DFT results

When RbKGa$_2$O$_4$ in I-4, No. 82 is calculated with HSE06, the net magnetic moment is 0.00 μB/atom. We ran HSE06 on SrMgO$_2$ in P6$_3$/mmc, No. 194 and found that its net magnetic moment is 0.00 μB/atom. We ran r2SCAN on Ba$_{29}$MoO$_{32}$ in Cmmm, No. 65 and found that its net magnetic moment is 0.00 μB/atom. We ran r2SCAN on YBiSc2S6 in R3 and found that its net magnetic moment is 0.00 μB/atom. When YRh$_3$ in R-3m, No. 166 is calculated with r2SCAN, the net magnetic moment is 0.00 μB/atom. We ran r2SCAN on Sr$_3$SnSeS$_3$ in Pm-3m, No. 221 and found that its net magnetic moment is 0.00 μB/atom. When AgTiTe2 in P3m1 is calculated with r2SCAN (remark: the magnetic order is undecided), the net magnetic moment is 0.25 μB/atom. When Ta$_2$O$_5$ in Pm-3m, No. 221 is calculated with HSE06, the net magnetic moment is 0.00 μB/atom. When ordered Ga$_{0.5}$Al$_{0.5}$N in F-43m, No. 216 is calculated with r2SCAN, the net magnetic moment is 0.00 μB/atom. We ran r²SCAN+U on Sr$_2$LaCuNi$_2$Mo$_2$O$_{12}$ in P2$_1$, No. 4 and found that its net magnetic moment is 0.00 μB/atom. When Mg$_2$Nb$_5$Ir$_5$Zn$_3$Sb$_2$ in Imm2, No. 44 is calculated with r2SCAN, the net magnetic moment is 0.00 μB/atom. When MnGaN2 in I-42d is calculated with r2SCAN (remark: the magnetic order is undecided), the net magnetic moment is 0.00 μB/atom. We ran r²SCAN+rVV10 on Ba2CuAgAs2 in Pmma and found that its net magnetic moment is 0.00 μB/atom. We ran r2SCAN on TaMoC in P31m and found that its net magnetic moment is 0.00 μB/atom. When AlTa4Se9 in P3m1 is calculated with r²SCAN+D4, the net magnetic moment is 0.00 μB/atom. We ran r2SCAN on WC-type HfS and found that its net magnetic moment is 0.00 μB/atom. When Ca$_9$Bi$_2$Te$_6$ in P2$_1$/c, No. 14 is calculated with r²SCAN+rVV10, the net magnetic moment is 0.00 μB/atom. We ran r2SCAN on TiFe$_3$Si$_2$ in P-3m1, No. 164 and found that its net magnetic moment is 0.00 μB/atom. When diamond (C) is calculated with r²SCAN+rVV10, the net magnetic moment is 0.00 μB/atom. We ran r2SCAN on Ca$_{18}$Ac$_9$P$_8$NBr$_{36}$ in P3m1, No. 156 and found that its net magnetic moment is 0.00 μB/atom. When Ta$_6$Ir$_2$Pt$_5$Sn$_7$ in P1, No. 1 is calculated with r2SCAN, the net magnetic moment is 0.00 μB/atom. We ran r2SCAN on Zr3Re10N20 in Pmma and found that its net magnetic moment is 0.00 μB/atom. We ran r2SCAN on LaY$_2$SiO$_5$N in Cmc2$_1$, No. 36 and found that its net magnetic moment is 0.00 μB/atom. When K2Ag2PdTe3 in P-4m2 is calculated with r2SCAN, the net magnetic moment is 0.00 μB/atom. As measured, Ni2MnGa (Fm-3m) has a saturation moment per atom of 1.04 μB. We ran r2SCAN on Ni$_2$MnGa in Fm-3m, No. 225 and found that its net magnetic moment is 1.20 μB/atom. When Rb$_2$TeBrClF$_4$ in P-1, No. 2 is calculated with r2SCAN, the net magnetic moment is 0.00 μB/atom. We ran r2SCAN on BiVO4 in P3212 and found that its net magnetic moment is 0.00 μB/atom. When CsSc$_{16}$N$_{16}$ in I4/mmm, No. 139 is calculated with r2SCAN, the net magnetic moment is 0.00 μB/atom. When CuPt$_3$O$_4$ in Cmmm, No. 65 is calculated with r2SCAN (remark: the magnetic order is undecided), the net magnetic moment is 0.07 μB/atom. When Sr$_5$O$_2$(AsO$_4$)$_2$ in P42$_1$2, No. 90 is calculated with HSE06, the net magnetic moment is 0.00 μB/atom. When Na$_6$SeS$_5$ in P31m, No. 157 is calculated with r²SCAN+rVV10, the net magnetic moment is 0.00 μB/atom. When Ti$_5$Al$_4$Si in P4/m, No. 83 is calculated with r2SCAN, the net magnetic moment is 0.00 μB/atom.